Calculated properties

When Li2TaO3 in Immm, #71 is calculated with r2SCAN meta-GGA, the density of states N(E) averaged over approximately EF ± 0.2 eV is 0.179 states/eV per atom.